Computed values

GaAl₇N₈ in Cm, Zn_Al defect, alloy with ordered site occupancy, 2a crystallographic site with 4 adjacent nitrogen atoms, 1.90 Å away on average by DD-RSH-CAM (remark: a lower state may be missing; this method missed its lab check) => E(+/0) - E_VBM 0.51 eV, E_CBM - E(+/0) 5.48 eV, E(0/-) - E_VBM 1.40 eV, E_CBM - E(0/-) 4.58 eV
Sn on Se's site in free-standing monolayer SnSe (puckered) by r2SCAN+rVV10 (remark: one charge is never the lowest in HSE06 (negative U); an unsure charge correction; such values missed their lab check) => E(2+/+) - E_VBM 0.06 eV, E_CBM - E(2+/+) 1.32 eV, defect level ε(+2/+1) with respect to the vacuum level -4.59 eV
MgO, Co_Mg defect, energetically preferred configuration in each charge state by HSEsol (remark: not checked against measurements) => E(0/-) - E_VBM 5.08 eV, shift per unit pressure of the (0/-1) defect level measured from the valence band edge, E_T − E_V 16 meV/GPa, pressure coefficient of E_C − ε(0/-1) 47 meV/GPa
CuAu-ordered GaAlAs₂, Ag_Al defect, ordered phase of the alloy by DD-RSH-CAM (remark: may be too deep; less sure for a partly filled d or f shell) => E(0/-) - E_VBM 0.56 eV, E_CBM - E(0/-) 1.47 eV, E(-/2-) - E_VBM 0.89 eV, E_CBM - E(-/2-) 1.14 eV
hexagonal La₂O₃, As_La defect by HSE06 (remark: r2SCAN misplaces the host's 4f levels; the host's gap may be too narrow) => E(2+/0) - E_VBM 2.42 eV, E_CBM - E(2+/0) 2.86 eV
4H-SiC, Siᵢ defect, M_tot = 1 μ_B at q = +3, M_tot = 0 μ_B at q = +2 by HISS (remark: one charge is never the lowest (negative U); this method missed its lab check) => E(3+/2+) - E_VBM 1.20 eV, E_CBM - E(3+/2+) 2.49 eV
Si2CN4 in Aea2, interstitial As by G0W0@r2SCAN + r2SCAN relaxation energies (remark: a lower state may be missing; an unsure finite-size correction; the host's gap may be too narrow; not converged with the cell's size; not checked against measurements) => E(3+/2+) - E_VBM 1.25 eV, E(2+/+) - E_VBM 1.64 eV
2H-MoS2 in P63/mmc, Cu on Mo's site by r2SCAN+rVV10 with HSE06 band edges (remark: less sure for a partly filled d or f shell; this method missed its lab check) => E(0/-) - E_VBM 0.53 eV, E_CBM - E(0/-) 0.94 eV, E(-/2-) - E_VBM 1.10 eV, E_CBM - E(-/2-) 0.38 eV
monoclinic HfO2 in P21/c, Tc on Hf's site, net spin 1 μB at charge +2 and 2 μB at charge +1 by DD-r2SCAN => E(2+/+) - E_VBM 1.25 eV, E_CBM - E(2+/+) 5.33 eV
HfZrO₄ in Pc, Ga_Hf defect, M_tot = 1 μ_B at q = 0, M_tot = 0 μ_B at q = -1 by r²SCAN (remark: the same atoms are lower as another defect; this method missed its lab check) => E(0/-) - E_VBM 0.23 eV, E_CBM - E(0/-) 4.24 eV
wurtzite AlN in P63mc, Ge on N's site, in its lowest form at each charge by DD-r2SCAN (remark: not checked against measurements) => E(0/-) - E_VBM 3.48 eV, shift per unit pressure of the (0/-1) defect level measured from the valence band edge, E_T − E_V 10 meV/GPa, pressure coefficient of E_C − ε(0/-1) 34 meV/GPa
Se on W's site in free-standing monolayer WSe2 (2H) under 2% biaxial compression by rev-vdW-DF2 (remark: an unsure charge correction; such values missed their lab check) => E(-/2-) - E_VBM 2.04 eV, E_CBM - E(-/2-) -0.49 eV, defect level ε(-1/-2) with respect to the vacuum level -3.20 eV